According to r²SCAN+rVV10, a regular Si-O bond near the interface of SiO2 on the polar faces of GaN (1.3 Å into the amorphous SiO2 from interface 1, the Ga face, (0001), of GaN against SiO2, total charge 0, reaction: among the atoms of Si-O + H2, a step that breaks Ga-O and H-H and forms Ga-H and O-H) (remark: one path at one site in one model; not checked against measurements) has a ΔEIS vs. neutral site + H2(g) of -0.14 eV and an energy change from the isolated neutral site and gaseous H2 to the final state of 0.08 eV.